[PET-OMAD-S (machine-learned potential)] Hg4SSe2Te (space group P3m1): B0 = 48 GPa
[GGA-PBE] KAg2TaS4 (space group I-42m): B0 = 32 GPa
[MACE-MPA-0 (machine-learned potential)] Co5Rh (space group Pmm2): B0 = 207 GPa
[EAM (force field)] Cu (copper) (space group I4/mmm) (remark: doubtful: it relaxed to a cell whose proportions differ from the given one's by over 8%): B0 = 126 GPa [experimental value: Cu (Fm-3m): bulk modulus 142 GPa (0 K)]
[LDA] LiAgPtSn (space group F-43m): B0 = 126 GPa
[GGA-PBE] MgCdZn2O4 (space group P3m1): B0 = 112 GPa
[r²SCAN] ordered Si0.5Ge0.5 (space group P3m1): B0 = 85 GPa
[PET-OMat-S (machine-learned potential)] Ni2Pd4Ge2Si (space group Pm): B0 = 146 GPa